At the DFT-PBEsol level, CsNaTlPO4 (space group I-4, #82) (remark: doubtful) shows a harmonic mean of the directional hole effective masses of 4.308 mₑ.
At the DFT-HSE06 level, SiBi4Te7 (space group P-3m1, #164) (biaxially strained by +1.5% in the (0001) plane) shows a calculated lowest direct bandgap of 0.812 eV.
At the DFT-PBEsol level, TiMoRu2 (space group P4/mmm) (+1.6% biaxial strain in the (100) plane) shows an avg. Fermi velocity vF of 4.312 10⁵ m/s, a strain energy of 10.03 meV/atom and a ⟨σ∥⟩ (tension positive) of 7.258 GPa.
At the DFT-HSE06 level, MnZnGa4O8 (space group F-43m, #216) ((111) plane strained biaxially by +2%, remaining dimensions unchanged) shows a magnetic moment of 0.4 Bohr magnetons per atom.
At the DFT-r2SCAN level, AuTaBr6 (space group R-3, #148) (P = 2 GPa) (remark: doubtful) shows a harmonic mean of the directional hole effective masses of 0.608 mₑ.
According to N12, HfSc5Ru8In2 (space group P2/m, #10) (remark: doubtful: the cell isn't fully relaxed) has a cell volume per atom of 16 Å3/atom.
According to DFT-HSE06, TaNi2B4 (space group Immm, #71) (P = 4.5 GPa) has a calculated band-gap energy of 0.0 eV.
At the DFT-r2SCAN level, Sc2S2Se (space group Immm, #71) (under +4.5% shear between [001] and [100]) shows an electron effective mass m* of 0.49 mₑ.
At the DFT-PBEsol level, Sc3In (space group Pm-3m, #221) shows a bulk modulus of 66 GPa.
At the HSE06+D3 level, SiF4 (space group C2/c, #15) shows a crystallographic density Dx of 2.296 g/cm^3, an average nearest-neighbour interatomic distance of 1.564 Å, a β (conventional cell) of 116.9 deg and an average nearest-neighbor distance at the 4-coordinate Si site of 1.564 Å. In the lab, SiF4 (cubic, I-43m) shows a density of 2.12 g/cm³.
At the DFT-HSE06 level, Li2AgF3 (space group P-3m1, #164) (P = 3 GPa) shows a ΔV/V of -3.853 %.
At the rev-vdW-DF2 level, Ge2Bi2S5 (space group P3m1) (P3m1 order with 21% unlike pairs) shows an enthalpy of formation of -0.3 eV/atom.
At the MACE-MPA-0 (machine-learned potential) level, Ca2CdPt4Ge3 (space group P-4m2, #115) shows a stiffness matrix element C44 of 21.83 GPa, a νH of 0.414, a longitudinal sound speed in the polycrystalline material of 3.281 km s⁻¹, a transverse acoustic velocity vT in polycrystalline form of 1.259 km s⁻¹ and a θD from the mean sound velocity of 157.3 K.
At the DFT-HSE06 level, NiCu4Ag4 (space group I4/mmm, #139) shows a calculated band-gap energy of 0.0 eV.
According to r²SCAN+D3(BJ), C10H2CuF12O4 (space group P-1, #2) (P = 4 GPa) has a maximum spin magnetic moment on a single atom of 0.660 μ_B.
At the DFT-r2SCAN level, SrGaSiH (space group P3m1, #156) shows an electron effective mass m* of 0.28 mₑ.